Computed values

compound & symmetry & case & method & remark & result & expt. \\
\hline
orthorhombic Pt$_3$Cs$_2$S$_2$Se$_2$ & Fmm2, no. 42 & - & RPBE & - & calculated band gap 1.5 eV & - \\
marcasite-type OsAs$_2$ & - & - & GW (G0W0@LDA) & - & calculated band gap 0.9 eV & band gap = 0.9 eV (C18) \\
tetragonal MoCrO$_6$ & P4mm, no. 99 & in the WMoO$_6$ lattice & DFT (PBE) & doubtful; without LO-TO splitting & highest Γ-point phonon frequency 990 cm⁻¹ & - \\
orthorhombic GaMn$_5$CrGe & Amm2, no. 38 & - & MACE-MPA-0 (machine-learned potential) & doubtful: it relaxed to a cell whose proportions differ from the given one's by over 8% & lowest optical-branch frequency at the BZ center (negative for an imaginary mode) 79.42 cm⁻¹ & - \\
SnC & I-4m2 & - & PET-OMat-S (machine-learned potential) & - & formation energy from the elements 1.2 eV atom⁻¹ & - \\
Ga2TeSe & P-6m2 & - & PBEsol+D3 & doubtful: it includes the strain energy of another functional's geometry & formation energy from the elements -0.4 eV atom⁻¹ & - \\
trigonal ZnCd$_3$Se$_2$Te$_2$ & P3m1, no. 156 & -4.5% strain along the [0001] axis, no transverse cell relaxation & SevenNet-0 (machine-learned potential) & - & lowest optical-branch frequency at the BZ center (negative for an imaginary mode) 20.63 cm⁻¹ & - \\
tetragonal Zr$_2$HfGeO$_8$ & I$\bar{4}$, no. 82 & - & MACE-MPA-0 (machine-learned potential) & - & mean atomic volume 11 Å³ per atom & - \\
AgLiMn2O4 & Pmm2 & on the lattice of NaLiMn2O4 & DFT (PBEsol) & - & magnetic moment per atom 1.0 μB per atom & - \\
trigonal AlBAs$_2$ & P3m1, no. 156 & - & DFT (PBEsol) & doubtful: it includes the strain energy of another functional's geometry & formation energy from the elements 0.2 eV atom⁻¹ & - \\
monoclinic CSiGe & Cm, no. 8 & - & DFT (PBE) & - & formation energy from the elements 0.4 eV atom⁻¹ & - \\
rutile (TiO$_2$) & - & pressure: 12 GPa & DFT (PBEsol) & - & calculated direct band gap 1.906 eV & TiO2 (rutile, P42/mnm) at ambient pressure: smallest direct gap = 3.2 eV \\